Simulation summary

Co in P63/mmc, in shear on (11-22) along [11-2-3], other stresses relaxed
functional: DFT (PBEsol)
shortest Co-Co distance (among the unstrained crystal's neighbours, at the highest stress): 2.36 Å
longest Co-Co distance (among the unstrained crystal's neighbours, at the highest stress): 2.64 Å

O vacancy close to the GaN(0001)/HfO2 interface, 0.8 Å into the amorphous HfO2 from interface 1, the Ga face, (0001), of GaN against HfO2, at a site bonded to 1 Ga + 2 Hf
functional: HSE06 hybrid DFT
remark: one site in one model
net spin moment (charge state -1): 1 μB
shortest distance across the vacancy, Ga-Hf (charge state -1): 2.93 Å
largest Hirshfeld spin of one atom, on Hf (charge state -1): 0.41 μB

reconstructed amorphous SiO2 with OH, plus 0.7 HF per nm², recoil ejection of SiF(OH) from the surface, kick along the outward normal to the group SiF(OH) as a whole, which has 2 Si-O bonds to the surface and whose Si lies 2.58 Å below the highest atom, 1.45 nm² cell at 0 K
functional: r2SCAN meta-GGA
remark: not checked against measurements; a learned potential made the glass
frozen-atom removal energy (to take neutral SiF(OH) far away with every atom frozen): 10.99 eV

second transition state in the aqueous oxidation of the Ge-Si bond of GeH(SiH3)(OH)-SiH3 (a cluster model of SiGe) by H2O2 with HF, 3 further explicit waters, etchant at 1 mol/L, its parts already together, multistep oxidation; at this point: Ge-O forms, Si-O forms, Ge-Si breaks, O-O breaks and 2 H transfers
functional: B3LYP-D4/C-PCM
Ge-Si distance (bond to the leaving group): 3.204 Å
magnitude of the imaginary frequency: 538 cm-1
Ge-O distance (forming bond): 2.439 Å
angle between the forming bond and the bond to the leaving group: 81 degrees

bare InAs(110), reaction SiH3(NiPr2) → SiH3* + NiPr2* (dissociative adsorption), 1.57 nm² cell
functional: r2SCAN+rVV10
Si-As distance at the transition state (a bond that the reaction forms): 2.50 Å
N-In distance at the transition state (a bond that the reaction forms): 2.36 Å
Si-N distance at the transition state (a bond that the reaction breaks): 2.08 Å
lower bound on the transition state's imaginary frequency: 52 cm-1

hydroxylated α-Al2O3(0001) slab bearing 15.3 bridging OH per square nanometer of surface, band of the bend of OH bonded to two Al (mixed with the bend of OH bonded to two Al and Zn; the 4th highest in wavenumber of 4 such; one mode per cell) at the reacting site after the step O-SiMe3* + ZnEt2 → O-ZnEt* + SiMe3Et (earlier: SiMe3(NMe2) binds at O-H and loses NMe2 as HNMe2), 1.4 nm² cell
functional: r2SCAN+rVV10
remark: the product may have lower forms; less sure, as it couples to atoms that were held
share of the named motion in the band: 47 %

polar orthorhombic (Pca21) Hf0.5Zr0.5O2 with Er on 6.25% of the cation sites and compensating vacancies on 1.56% of the O sites, (001) film at +2% biaxial strain, one quasi-random Hf15Zr15Er2O63 cell, uniform polarization reversal with oxygen crossing the cation planes, through Pbcm
functional: DFT-LDA
remark: the same calculation in r2SCAN+rVV10 missed its lab check; real films switch at far lower fields
intrinsic coercive field from the path's steepest slope (forward): 16.6 MV/cm
intrinsic coercive field from the path's steepest slope (backward): 15.5 MV/cm

GaAlAs2 in the P-4m2 structure with 12.5% Be occupancy of the Ga sublattice (1.4×10²¹ cm⁻³), ordered alloy, periodic array of neutral dopants, at the undoped r2SCAN lattice, no spin-orbit coupling
functional: TASK on r2SCAN geometries
remark: not checked against measurements
Fermi level below the valence band edge: 0.285 eV
Fermi level below the conduction band edge: 2.351 eV

Mg-Si co-doped wurtzite Al0.75Sc0.25N with 2.08% Mg and 2.08% Si on the cation sites, stress-free, one quasi-random Al34Sc12SiMgN48 cell, uniform polarization reversal through the layered hexagonal structure
functional: DFT (PBEsol)
remark: not checked against measurements
switching barrier: 89.2 meV per formula unit
energy of the reversed state relative to the start, with the dopants left in place: 7.1 meV per formula unit
spontaneous polarization (half the charge switched along c): 116.4 μC/cm²

the reaction N2O* → NO* + N* on Mo(110) precovered with 10.7 O per nm², 1.12 nm² cell
functional: harmonic transition-state theory on optB88-vdW//rev-vdW-DF2
remark: the same calculation in rev-vdW-DF2 missed its lab check on clean surfaces' barriers; the layer has a lower arrangement that the search missed; the barrier may be far too high, as the path may not begin at the reactant's lowest pose; the layer rearranges into a higher form than its reference, and a lower one may exist; the barrier may be far too high, as the top wasn't joined to the reactant; no saddle, as the path falls straight to the products
log10 of the reaction probability per collision from the gas (300 °C, if the layer doesn't block it): 0.0

tetragonal HfSiO4 in I41/amd, manganese substituting for hafnium, charge -1, spin 2, about C2v symmetry, nucleus: Mn with 6 O at 1.97 to 2.22 Å, part of the defect and with the most spin
functional: PBEsol on HSE06 geometries
net spin on the atom (in its Voronoi cell): 3.691 electrons

bare Ge(100) in the p(2×2) buckled-dimer reconstruction, surface Ge atom (bonded to 3 Ge, and to Cl of the adsorbate; 0.5 Å below the adsorbate-free surface's top heavy atom) beside the adsorbed product of the step SiCl3* → SiCl2* + Cl* (earlier: Si2Cl6 dissociates at its bond to SiCl3; SiCl3 = trichlorosilyl), coverage 0.78 per nm²
functional: HSE06 ΔSCF on r2SCAN+rVV10 geometries
remark: its lab check passed, but had no case like this; a 3p hole stands in for the 3d one; the product may have lower forms
core-level Ge 3d5/2 binding energy (from the vacuum level of the adsorbate-free surface, calibrated to one measured line): 34.33 eV
core-level Ge 3d5/2 binding-energy shift (relative to the substrate's own line): 0.51 eV

[Au(C2H3N3)2(H2O)2]3+ in water, square planar, singlet, ligand bound by 2 ring N, protonated at ring N ×2; ligand, in any protonation state: 1,2,4-triazole
functional: B3LYP-D4/C-PCM with no outer waters
O-H bond length of the most positive H: 0.980 Å
zero-point energy: 467.3 kJ/mol
coordination number of Au: 4

isolated slab with 6 metal-atom layers built from bulk P42/nmc Hf0.5Zr0.5O2 in the (101) orientation, indexed on a 3.6 × 3.6 × 5.2 Å cell, Hf and Zr in alternate planes, bare, doped with 1 Ta for Hf and 1 N for O per 45 Å² cell, dopants in the second cation layer
functional: LDA on r2SCAN+rVV10 geometries
remark: the same calculation in r2SCAN+rVV10 missed its lab check; the doped film is only metastable; the doped film is only metastable with the dopants in the middle
segregation energy from the film's middle (negative if favorable): -0.160 eV per Ta

B4 Zn0.67Mg0.33O with 8.33% S occupancy of the anion site, stress-free, one quasi-random Zn32Mg16O44S4 cell, lowest unconstrained path found for polarization reversal in 48 formula units
functional: DFT (PBEsol)
remark: not checked against measurements
switching barrier: 52.6 meV per formula unit

amorphous multicomponent oxide with In, Ga and Zn cations in a mole ratio of 1:4:1, In atom (with a share of the trapped electrons; neighbours O at 2.14, 2.23, 2.35 and 2.62 Å; nearest metal Zn at 2.90 Å; 4.02 Å from the defect) at interstitial H (charge -1; as a hydroxyl; nearest metals Zn at 2.4 Å, Ga at 2.5 Å, In at 2.6 Å, Zn at 2.7 Å and Zn at 2.7 Å)
functional: LAK ΔSCF on r2SCAN geometries
remark: not checked against measurements; a learned potential made the glass; it may ionize in a larger cell; metals trap two of the electrons, and in HSE06 such forms are almost never as stable as charge +1; without the cell's charged background, about 0.2 eV higher per unit of positive charge
core-level In 3d binding-energy shift (relative to its element's mean in the defect-free film): -0.79 eV

adsorbate-free AlN(11-20), reaction AsH3(g) → AsH2* + H* (dissociative adsorption; AsH2 goes to the Al atom and H to the N atom) at two bonded surface atoms (bare Al and bare N), 1.07 nm² cell
functional: r2SCAN+rVV10
remark: charges from the smooth valence density
total Bader charge of the atoms that came from the gas (at the transition state): -0.21 e
total Bader charge of the atoms that came from the gas (with the products adsorbed): -0.28 e

gas-phase dissociative electron attachment e⁻ + YCl2(NEt2) → YCl2⁻ + NEt2
functional: B2GP-PLYP-D3(BJ)//ωB97X-D3(BJ)
remark: not checked against measurements
thermochemical threshold energy at 0 K: 2.33 eV

a-Ga-Zn-O (cation ratio Ga:Zn = 5:1), O atom (bonded to 3 Ga at 1.80 to 2.01 Å) (the higher in coupling of 2 such), defect-free, quenched sample 6
functional: r2SCAN with semicore states
remark: such values missed their lab check; a learned potential made the glass
quadrupole coupling C_Q of ¹⁷O: 5.78 MHz

MFM capacitor at V = 0 (film: Pca21 HfO2 (001), both electrodes: W (110)), 8 cation planes thick, bcc W strained to fit the film, abrupt single-domain model, polarization counted from cubic fluorite
functional: TASK on r2SCAN+rVV10 geometries
remark: the same calculation in r2SCAN+rVV10 missed its lab check; includes any change in the interface's bonding
change in the electron barrier on polarization switching (pointing away from the electrode minus toward it): -0.51 eV

bond-breaking step CH3CH2OH* → CH3CHOH* + hydrogen adatom on iridium (111) with a preadsorbed CO density of 7.8 nm⁻², 1.03 nm² cell
functional: harmonic transition-state theory on RPBE//rev-vdW-DF2
remark: the layer rearranges into a higher form than its reference, and a lower one may exist; the reactant is unbound in this method, so this means little
log10 of the forward rate constant in s⁻¹ (200 °C): -1.4
log10 of the forward rate constant in s⁻¹ (300 °C): 1.0
log10 of the forward rate constant in s⁻¹ (400 °C): 2.7

dissociation of adsorbed AlH2(CH3) into adsorbed AlH(CH3) and H on the Al/Ru-terminated RuAl(110) surface
functional: harmonic transition-state theory on optB88-vdW//rev-vdW-DF2
remark: the same calculation in rev-vdW-DF2 missed its lab check on barriers
log10 of the reaction probability per collision from the gas (300 °C): 0.0

monoclinic ZrO2 in P21/c, complex of chlorine substituting for oxygen and magnesium substituting for zirconium, charge -2, spin 1/2, on the O site with 3 Zr at a mean 2.09 Å, about C1 symmetry, nucleus: Zr with 7 O at 2.07 to 2.27 Å, 3.18 Å from the atom with the most spin
functional: HSE06 hybrid DFT
remark: hardly checked against measurements for such a metal; much of the isotropic part may be the PAW potential's error; the isotropic part is numerically unsure by about 3 MHz; the orbital term is left out, and may be large; the isotropic part lacks core polarization
principal ⁹¹Zr hyperfine value (smallest in size): 15.6 MHz
principal ⁹¹Zr hyperfine value (middle in size): 33.1 MHz
principal ⁹¹Zr hyperfine value (largest in size): 39.5 MHz

reaction HBr* → Br* + H* on Si/Ti-terminated C54-TiSi2(131) (axes a < b < c)
functional: RPBE//rev-vdW-DF2
remark: probably too high; no saddle, as the path falls straight to the products; the top lies below the separated reactants or products
energy of the proposed path's top above the adsorbed reactant: -0.08 eV
energy of the proposed path's top relative to the gas-phase reactant: -0.33 eV